formula & case & theory & remark & result \\
\hline
a-InGaZnO$_{4}$ obtained at a quenching rate of 270 K ps⁻¹ & O atom (bonded to 2 In and 1 Ga; 3.26 Å from the defect) at an O vacancy holding one H (charge +1; as H on metal; the missing O was bonded to 2 In and 2 Zn; nearest metals Zn at 1.7 Å, Zn at 2.0 Å, In at 2.1 Å, In at 3.0 Å and In at 3.5 Å) & DFT-r2SCAN & not checked against measurements; a learned potential made the glass; without the cell's charged background, about 0.2 eV higher per unit of positive charge; with the core hole its sign may differ & O 1s XPS binding energy shift (initial-state approximation) referenced to the mean of all O sites in the defect-free film -0.63 eV; change in the atom's initial-state O 1s binding energy on introducing the defect 0.17 eV \\
a-SiO$_{2}$ slab with 4.1 surface OH per nm² & reaction O-H* + HfCp(NMe2)3 → O-Hf(C5H5)(NMe2)2* + HNMe2 (HfCp(NMe2)3 = (cyclopentadienyl)tris(dimethylamido)hafnium) at a full inhibitor layer of 1,3-dimethylimidazol-2-ylidene (bound by IMe + H* → C5H9N2*; 0.7 per nm²), 1.45 nm² supercell, gas pressure 10 Pa & transition-state theory on rev-vdW-DF2//r²SCAN+rVV10 & not checked against measurements; an unconfirmed saddle; one patch of a glass that a learned potential made; the slab has a lower form; with estimated vibrations & log10 of the back-reaction rate constant in s⁻¹ at 250 °C 6.4; log10 of the probability of reaction per gas-surface collision at 250 °C 0.0 \\
a-In–Ga–Zn–O with cation ratio In:Ga:Zn = 1:1:2 & Ga atom (bonded to 6 O at 1.92 to 2.17 Å), defect-free, melt-quenched sample 2 & r²SCAN with semicore states & such values missed their lab check; a learned potential made the glass & NQCC C_Q for Ga-71 -9.3 MHz \\
bare cubic TaN(100), distorted & Mo(CO)6 adsorbed, 1.54 nm² cell & optB88-vdW//r²SCAN+rVV10 & not checked against measurements; a structure isn't fully relaxed; its electronic state is in doubt; the ideal slab's distortion is peculiar to this cell & adsorption energy for molecular (undissociated) adsorption, negative if favourable -3.02 eV \\
SiMe3(NMe2) adsorbed on hydroxylated monoclinic ZrO2(-111), with 4.5 bridging OH per nm² & 0.75 intact molecules per nm² & RPA+rSE@PBEsol//r²SCAN+rVV10 & not checked against measurements; a bond of the surface opens & binding energy to the surface (negative if bound) -0.96 eV \\
prereaction complex for the insertion NbCl$_{5}$(g) + SiCl$_{2}$(g) → Nb(SiCl$_{3}$)Cl$_{4}$(g) & singlet spin state & PW6B95-D3(BJ)//ωB97X-D3(BJ) & not checked against measurements & enthalpy at 298 K with respect to the infinitely separated reactants -52.9 kJ mol⁻¹ \\
gaseous GaI3⁻ & doublet, anion of: gallium triiodide & ωB97X-D3(BJ) & - & zero-point energy 0.049 eV \\
aqueous protolytic equilibrium [Pd(OH)$_{2}$(H$_{2}$O)$_{4}$]²⁺ ⇄ [Pd(OH)$_{3}$(H$_{2}$O)$_{3}$]⁺ + H⁺ & - & PBE0-D3(BJ)/SMD//B3LYP-D4 with 12 explicit outer waters & the same calculation in ωB97M-V/SMD missed its lab check; the method's mean absolute error on like measurements is 2.2 log units; a structure keeps a stray imaginary mode & −log K$_{a}$ at 25 °C -1.3 \\